Ge/Si(001)-2×1 with its top layer made of Ge and nothing else adsorbed, reaction CH2* → CH* + H* (decomposition of an adsorbed fragment; the group's H moves to a surface Ge atom that is three or more bonds from its site) bridging neighbouring atoms of two dimers in one row (Ge and Ge), periodic cell with a 2.36 nm² cross section
functional: r2SCAN+rVV10
remark: the surface rearranged as it relaxed
zero-point correction to the activation barrier: -0.20 eV

bare GaN(10-10), surface Ga atom (bonded to H and 3 N; 0.1 Å above the adsorbate-free surface's top heavy atom; one of 2 alike) beside reacted Si2H6 (split into H4Si2 (on N) and 2 × H (on Ga)), coverage 1.01 per nm²
functional: PBEsol ΔSCF on r2SCAN+rVV10 geometries
remark: its lab check passed, but had no case like this; its calibration, in a metal, may not carry over; other products may be lower
core-level Ga 2p3/2 binding energy (from the vacuum level of the adsorbate-free surface, calibrated to one measured line): 1121.82 eV

monoclinic hafnium dioxide in P21/c, Hf-site vanadium, charge 0, spin 1/2, about C1 symmetry, nucleus: O with 1 V at 1.95 Å and 2 Hf at 2.05 to 2.06 Å, 1.95 Å from the atom with the most spin
functional: PBEsol on HSE06 geometries
isotropic ¹⁷O hyperfine coupling a: 2.64 MHz
axial ¹⁷O hyperfine coupling b (A∥ = a + 2b): -3.14 MHz
quadrupole coupling eQVzz/h of ¹⁷O: -2.23 MHz
net spin on the atom (in its Voronoi cell): 0.005 electrons

zirconium trialuminide in I4/mmm, isolated [100] wire in vacuum, 1.15 nm in diameter,, D0₂₃-type, 24 atoms per period along the axis, Al18Zr6, T = 300 K, I ∥ wire axis, resolved by projection on atom-centred spheres
functional: r2SCAN
remark: magnetic here, unlike the bulk, perhaps spuriously; functionals differ widely on its moments; another spin state competes
share of the ballistic conductance (on the undercoordinated atoms): 76.0 %

hydroxylated α-Al2O3(0001) termination with 15.3 μ-OH/nm², N atom (in a molecule with no bond to the surface; bonded to 2 C and Si; accepting an H bond from O) of intact adsorbed SiMe3(NMe2), adsorbate coverage of 0.73 per nm²
functional: PBEsol ΔSCF on r2SCAN+rVV10 geometries
remark: not checked against measurements
core-level N 1s binding-energy shift (relative to N bonded to 2 C and Si in gaseous SiMe3(NMe2)): -0.53 eV

SrO termination of the clean tetragonal SrTiO3(001) surface, etch step SOCl2(g) → Cl (on 4 Sr) + SOCl (on 1 O and 3 Sr), with the surface's Ti-O, Sr-O, Sr-O and Sr-O parted (SOCl2 breaking its S-Cl bond), lateral cell area of 1.21 nm²
functional: r2SCAN+rVV10
remark: the saddle covers only a later part of the step; the saddle may be that of another motion
Bader charge of the reacting Sr atom at the transition state: 1.62 e
Bader charge of the reacting O atom at the transition state: -1.39 e
Bader charge of the reacting S atom at the transition state: 2.35 e
Bader charge of the reacting Cl atom at the transition state: -0.83 e

mono-H-terminated diamond(111) (one H per top C), etch step (*C)3CH + I(g) → (*C)3C• + HI(g) (I• taking H), lateral cell area of 0.88 nm²
functional: HSE06-D3(BJ)//r2SCAN+rVV10 with a CCSD(T) cluster correction
remark: not checked against measurements; without the halogen atom's spin-orbit coupling
reaction energy (from the separated reactants to the separated products): 1.23 eV

the aqueous equilibrium [Au(NO3)(H2O)] ⇌ [Au(NO3)(OH)]⁻ + H⁺, ligand, in any protonation state: nitrate
functional: LC-ωPBE-D3(BJ)/SMD//B3LYP-D4 with no outer waters and a literature proton hydration energy
remark: the same calculation in ωB97M-V/SMD missed its lab check; the method's mean absolute error on like measurements is 4.1 log units
pKa at 25 °C: 5.6

initially clean Rh(100) after adsorption of 13.9 S atoms per nm², reaction S(g) → S(surface), lateral cell area of 1.15 nm²
functional: RPBE//r2SCAN+rVV10
remark: r2SCAN+rVV10 missed its lab check; a rebuilt layer, which a real surface needn't reach; r2SCAN+rVV10's magnetism here may be an artefact
mean reaction energy (from zero up to this coverage): -4.09 eV

CoCl2(10-14) with one added CoCl2 unit, ligand transfer Cl* + Al(CH3)3 → CH3* + AlCl(CH3)2, which hands CH3 to the added Co atom (originally bonded to 4 Cl), 1.49 nm² cell
functional: RPBE//r2SCAN+rVV10
remark: not checked against measurements
adsorption energy before reaction (negative if bound): -0.59 eV
reaction energy (from the separated reactants to the separated products): 0.00 eV

wurtzite cadmium selenide, Cd-site Sc (ScCd)
functional: r2SCAN+rVV10 with HSE06 band edges + a hydrogenic model with r2SCAN's band mass
remark: spin-orbit coupling matters here, and is left out; less sure for a partly filled d or f shell; this method missed its lab check
transition level above valence band (+1/0): 1.57 eV
transition level below conduction band (+1/0): 0.02 eV

S-substituted bixbyite Y2O3(111) (3.1 O per nm² replaced by S, starting from the bare surface), reaction O(surface) + 1/2 S2(g) → S(surface) + 1/2 O2(g), lateral cell area of 1.94 nm²
functional: r2SCAN+rVV10
remark: not checked against measurements
mean reaction energy (from zero up to this coverage): 1.59 eV

niobium(IV) carbide in Fm-3m, O bound to the Nb vacancy, O coordinated to 5 Nb, host C displaced off-site, vacancy formation energy included, O from H2O releasing H2, removed Nb referenced to elemental Nb
functional: PBEsol on rescaled r2SCAN geometries
remark: not checked against measurements; the defect's cell may have distorted, which slightly raises its energy
solution energy (without zero-point energy): 5.01 eV
solution energy (with zero-point energy from r2SCAN): 4.77 eV

molybdenum disilicide in I4/mmm, (001) cleavage through a layer of substitutional Sb on Si sites, C11b, Sb areal density 2.44 atoms/nm², i.e. 1 per 4 primitive cells of the cleavage plane, no net charge, cleavage between layers separated by 1.33 Å, symmetric Si termination
functional: PBEsol on rescaled r2SCAN geometries
remark: not checked against measurements
change in the relaxed work of separation per Sb atom (its segregation energy from the crystal to the new surface, negative if it embrittles): -2.85 eV
relative change in the relaxed work of separation (from the pure crystal's): -21.2 %
relaxed work of separation (both faces together): 4.15 J/m²

a single Ge adatom on monolayer 1T-PtS2
functional: r2SCAN+rVV10
distance to the nearest S atom (at its lowest site): 2.35 Å
height above the clean surface's outermost atom (at its lowest site): 1.63 Å
Bader charge (at its lowest site): 0.68 e
magnitude of its Hirshfeld spin moment (at its lowest site): 0.00 μB

amorphous TiO2 network, reaction Ti-O + HBr → Ti-Br + H-O of one molecule with one Ti-O bond, at one Ti–O bond of 1.92 Å, chosen for a low-energy transition state, attacked Ti 5-coordinate in O, leaving O 3-coordinate in Ti at 101° and 131° to the bond, reactant structure without the molecule
functional: r2SCAN+rVV10
remark: a learned potential made the glass
Bader charge of the attacked Ti: 2.27 e
Bader charge of the leaving O: -1.22 e

ZrSiO4 in I41/amd, Al on Si's site next to a vacancy of O, charge 0, spin 1/2, about Cs symmetry, nucleus: O with 1 Al at 1.72 Å and 2 Zr at 2.05 to 2.22 Å, 1.72 Å from the atom with the most spin, mean of 2 alike
functional: r2SCAN on HSE06 geometries
quadrupole coupling eQVzz/h of ¹⁷O: 1.32 MHz
net spin on the atom (in its Voronoi cell): 0.022 electrons

ordered Mg0.5Zn0.5Se in P-4m2, Cr in an interstitial position (Cr_i), ordered alloy
functional: r2SCAN+rVV10 with HSE06 band edges
remark: a lower state may be missing; less sure for a partly filled d or f shell; the host's gap may be too narrow
transition level above valence band (+2/+1): 0.80 eV
transition level below conduction band (+2/+1): 2.14 eV
transition level above valence band (+1/0): 2.86 eV
transition level below conduction band (+1/0): 0.08 eV

a-In–Ga–Zn–O with cation ratio In:Ga:Zn = 4:1:1, O vacancy (charge +2)
functional: r2SCAN
remark: not checked against measurements; a learned potential made the glass; with the core hole its sign may differ; some sites include a lasting rearrangement of the glass
scatter (1σ) of the initial-state O 1s binding-energy shift (among 31 sites, each averaged over the O within 4 Å of the defect, relative to the same atoms without it): 0.13 eV

wurtzite ZnO in P63mc, Pt on Zn's site, net spin 2 μB at charge +2 and 1 μB at charge +1
functional: r2SCAN + one-dimensional multiphonon theory with HSE06 coupling
remark: the spin is unsure; the carrier changes its orbital on the way; such values missed their lab check badly, and real capture can be far faster
direct multiphonon capture cross-section at 300 K (hole capture at charge +1): 4.5e-20 cm²

amorphous Al2O3 on amorphous InGa3Zn2O8, interstitial O (charge +1; spin moment 1 μB; 2.2 Å into the amorphous Al2O3 from the interface; nearest its centre are O at 0.0 Å, O at 1.3 Å and Al at 2.0 Å) in a stack
functional: PBEsol on HSE06 geometries
remark: atoms' shifts narrowly missed their lab check; one small model of the interface; includes a wider rearrangement of the stack
initial-state Al 2p binding-energy shift caused by the defect (one atom 3.2 Å from the defect's centre, the higher in value of 2 sorts there): 0.39 eV
initial-state O 1s binding-energy shift caused by the defect (one atom 3.3 Å from the defect's centre): 0.18 eV
initial-state O 1s binding-energy shift caused by the defect (one atom 3.4 Å from the defect's centre, the lower in value of 2 sorts there): 0.37 eV
initial-state O 1s binding-energy shift caused by the defect (one atom 3.4 Å from the defect's centre, the higher in value of 2 sorts there): 0.60 eV

HI on Si-terminated tetragonal WSi2(112) with 4.8 preadsorbed Cl atoms per nm², simulation cell of 1.24 nm² in the surface plane
functional: RPBE//rev-vdW-DF2
remark: the same calculation in rev-vdW-DF2 missed its lab check on clean surfaces; an adsorbed state may be short-lived
change in adsorption energy from the clean surface (positive if weaker): 0.45 eV

a-In–Ga–Zn–O with cation ratio In:Ga:Zn = 2:3:1, In atom (bonded to 6 O; 3.93 Å from the defect) at an O vacancy holding one H (charge -1; as H on metal; the missing O was bonded to 2 In, 1 Ga and 1 Zn; nearest metals In at 1.7 Å, Zn at 2.2 Å, Ga at 2.3 Å, In at 3.1 Å and Ga at 3.4 Å)
functional: LAK on r2SCAN geometries
remark: such values missed their lab check, which had only other elements; a learned potential made the glass; it may ionize in a larger cell; metals trap two of the electrons, and in HSE06 such forms are almost never as stable as charge +1
quadrupole coupling C_Q of ¹¹⁵In: 167 MHz

clean β2(2×4) reconstruction of GaAs(001), reaction AsH2C(CH3)3(g) → AsHC(CH3)3* + H* (dissociative adsorption) at the two atoms of one dimer (bare As and bare As), top dimer, 2.55 nm² surface cell
functional: r2SCAN+rVV10
remark: this method missed its lab check on barriers; a higher saddle may lie on the way
transition-state energy (relative to the separated reactants): 1.62 eV
reverse barrier: 0.45 eV

alpha-quartz silicon dioxide, Si-site Al next to Cu in an interstitial position (Al_Si–Cu_i), charge 0, atom: O with 1 Si at 1.61 Å, 1 Al at 1.77 Å and 1 Cu at 2.11 Å, 1.8 Å from the defect
functional: r2SCAN
Bader charge of O (ground state): -1.59 e
change in the Bader charge of O (from the perfect crystal): 0.04 e

Mg/Ge co-substituted GaN in the layered hexagonal phase, kept flat, with cation-site fractions of 4.17% and 4.17%, respectively, stress-free, Ga44Mg2Ge2N48 SQS supercell, one configuration
functional: r2SCAN+rVV10
remark: not checked against measurements
energy relative to the wurtzite phase: 469.0 meV per formula unit

bare rutile-phase SnO2 (110) substrate, F atom (in F5Mo; bonded to Mo; F-Mo 1.85 Å) of reacted MoF6 (split into F5Mo (on O and Sn) and F (on Sn)), adsorbate coverage of 0.78 per nm²
functional: r2SCAN on r2SCAN+rVV10 geometries
remark: other products may be lower
Bader charge of F (ground state): -0.54 e

gaseous V(NtBu)Cl3⁺, doublet, cation of: (tert-butylimido)trichlorovanadium
functional: ωB97X-D3(BJ)
remark: the ion is at best metastable
lowest Hirshfeld spin population on one Cl atom: -0.02
highest Hirshfeld spin population on one Cl atom: 0.13

indium(III) arsenide, In-site Gd (GdIn), with 1 × 10²⁰ cm⁻³ of charge-neutral defects
functional: r2SCAN + T-matrix and Boltzmann transport
remark: this method missed its lab check; the host's gap nearly or wholly closes in this functional
lattice thermal conductivity at 300 K (with only the defect's mass change): 21.4 W/(m K)
lattice thermal conductivity at 300 K (with only the defect's force-constant change): 13.0 W/(m K)

layered hexagonal (held flat) AlN with Ca on 16.7% of the cation sites and Ti on 16.7% of the cation sites, clamped to the wurtzite phase's (0001) plane at +2% biaxial strain, one quasi-random Al32Ca8Ti8N48 cell
functional: r2SCAN+rVV10
effective coordination number of Al: 3.8
mean bond length of Al: 1.897 Å
effective coordination number of Ca: 4.7
mean bond length of Ca: 2.211 Å
effective coordination number of Ti: 4.1
mean bond length of Ti: 1.941 Å

unsaturated bond on a Si atom bonded to three other Si atoms, close to the interface of HfSiO4 on Si(001), 0.5 Å into the Si from interface 2, the lower (001) face of Si against HfSiO4, total charge 0, reaction: Si-F + H2O → Si-OH + HF
functional: HSE06
remark: one path at one site in one model; an end point may not be fully relaxed; not checked against measurements
energy of the initial state relative to the neutral passivated site alone and H2O in the gas: 0.10 eV
energy of the transition state relative to the neutral passivated site alone and H2O in the gas: 0.67 eV
energy of the final state relative to the neutral passivated site alone and H2O in the gas: 0.03 eV

low-density amorphous InGaZnO4 (5.24 g/cm³) with one O atom replaced by F, at an O position whose bonds measured 1.99 and 2.00 Å to Zn and 2.05 and 2.16 Å to In before the defect was created
functional: HSE06
remark: a learned potential made the glass; not checked against measurements; one site in one model; one of its charges may have a lower form; the ion has left its site, so it's more like an interstitial near a neutral vacancy; includes a lasting rearrangement of the glass
transition level below conduction band (+1/-1): -0.52 eV